We ran DFT (PBEsol) on BeCdZn2Se4 in Pmm2 and found that its CBM effective mass is 0.12 mₑ. When monoclinic K2TeBr4I2 in C2/m is calculated with DFT-LDA, the CBM effective mass is 0.58 mₑ. When orthorhombic FeAg2SiS4 in Fmm2 is calculated with HSE06 hybrid DFT, the CBM effective mass is 0.32 mₑ. We ran LDA+U on monoclinic La2Hf2O7 (lanthanum hafnate) in C2/m and found that its CBM effective mass is 0.51 mₑ. When cubic ZnPtNbLi in F-43m is calculated with r2SCAN meta-GGA, the CBM effective mass is 0.23 mₑ. When monoclinic Sn2STeSe2 in Cm is calculated with r2SCAN+rVV10, the CBM effective mass is 0.47 mₑ. When Na2SrGeCl6 in R3 is calculated with r2SCAN meta-GGA (remark: doubtful), the CBM effective mass is 1.89 mₑ. When Rb2CuBi in Cmcm is calculated with TASK, the CBM effective mass is 0.27 mₑ. We ran HSE06 hybrid DFT on monoclinic Al4CaSrO8 in Pm (remark: doubtful) and found that its CBM effective mass is 0.47 mₑ. We ran SG4 on BiSbO4 in I41/a and found that its CBM effective mass is 0.75 mₑ. When CaMgY4O8 in Amm2 is calculated with r2SCAN meta-GGA, the CBM effective mass is 0.88 mₑ. When tetragonal SnCaN2 in I-42d is calculated with vdW-DF-cx, the CBM effective mass is 0.24 mₑ. We ran HLE16 on K2SnCl2I4 in C2/m and found that its CBM effective mass is 0.69 mₑ. When trigonal LiRbGeF6 in P312 is calculated with DFT (PBEsol), the CBM effective mass is 0.70 mₑ. We ran r2SCAN meta-GGA on Ag2TaPO6 in P-1 and found that its CBM effective mass is 0.64 mₑ. When SnCd4Se5 in I-4 is calculated with DFT-LDA, the CBM effective mass is 0.92 mₑ. We ran rVV10 on Hf2Te2Se5S3 in P1 and found that its CBM effective mass is 0.14 mₑ. When triclinic ZnCdSi2SbP3 in P1 is calculated with DFT (PBEsol), the CBM effective mass is 0.28 mₑ. When orthorhombic K4SiGeSb4 in I222 is calculated with DFT (PBEsol), the CBM effective mass is 0.58 mₑ. We ran mTASK on tetragonal LiNaRb2Te2 in P-4m2 and found that its CBM effective mass is 0.61 mₑ. We ran vdW-DF-cx on Sc2InYN4 in R3m and found that its CBM effective mass is 0.41 mₑ. We ran PBEsol+SOC on tetragonal SnAgBaNaSe4 in I-4 and found that its CBM effective mass is 0.20 mₑ. When orthorhombic Li4Cs2Br3Cl3 in I222 is calculated with DFT (PBEsol), the CBM effective mass is 0.38 mₑ. When Na2Sn2O5 in C2/m is calculated with BEEF-vdW, the CBM effective mass is 0.31 mₑ.